DFT results

MS-B86bl gives CsNa2Au3Br6 [C2/m] an electron effective mass of 0.43 m_0.
rVV10 gives HfZrS2Te2 [P-3m1] (+1.5% biaxial strain in the (0001) plane) (remark: without LO-TO splitting) a highest Γ-point phonon frequency of 283 1/cm.
MS0 predicts that GaPTe$_{3}$Se [P1, triclinic] has a volume of 32.5 Å3/atom.
r2SCAN meta-GGA gives elpasolite Cs$_{2}$KAlF$_{6}$ a volume of 17.4 Å3/atom.
WC predicts that BaSrTe2 [P4/mmm] (+2% uniaxial strain along [001]) has a volume of 39.8 Å3/atom.
HSE06 hybrid DFT predicts that half-Heusler ScPtBi has a calculated VBM–CBM gap of 0.00 eV.
PET-MAD-S 1.6 (machine-learned potential) gives Nb3Mo2Rh [P4/mmm] a volume of 16.5 Å3/atom.
HSE06+D3 gives AlPGeS [P3m1, trigonal] a crystal density of 3.035 g/cm^3, a nearest-neighbor distance averaged over all atoms of 2.318 Å, a cell length a of 3.599 Å, a lattice parameter c of 7.931 Å and a mean Ge-site bond distance (CN = 4) of 2.367 Å.
HSE06 hybrid DFT gives Au$_{2}$GeSe$_{3}$ [Cc, monoclinic] a calculated E$_{g}$ (direct) of 1.697 eV.
r2SCAN meta-GGA gives CaSi$_{3}$Ge [Fmm2, orthorhombic] (remark: doubtful: it relaxed to a cell whose proportions differ from the given one's by over 8%) a formation energy from the elements of -0.01 eV/atom.
DFT (PBEsol) gives In$_{2}$Al$_{2}$P$_{3}$As [Pmm2, orthorhombic] a frequency of the lowest Γ-point optical mode (negative values denote imaginary frequencies) of 54.47 1/cm, a directionally averaged lattice thermal conductivity κ$_{L}$ at 300 K of 19.90 W/(m·K) and a mean phonon thermal conductivity κ$_{ph}$ at 300 K, excluding phonon-isotope scattering of 19.94 W/(m·K).
DFT-LDA gives Li$_{4}$HgN$_{2}$ [R$\bar{3}$m, rhombohedral] a reciprocal of the direction-averaged inverse hole effective mass of 1.098 m_0.
HSE06 hybrid DFT gives Mg$_{2}$ScCu [P4mm, tetragonal] (remark: doubtful) an average v$_{F}$ of 8.115 10⁵ m/s.
r2SCAN meta-GGA gives InGaZnO4 [R3m] (+1% biaxial strain in the (0001) plane) an E$_{strain}$ of 1.902 meV/atom and a mean in-plane stress σ$_{∥}$ (positive = tensile) of 2.721 GPa.
HSE06 hybrid DFT gives SrLaCdIn [F$\bar{4}$3m, cubic] (remark: doubtful: it includes the strain energy of another functional's geometry) a formation energy from the elements of -0.46 eV/atom.
PET-OMat-S (machine-learned potential) gives ZrCuSn [P63mc] a formation energy from the elements of -0.38 eV/atom.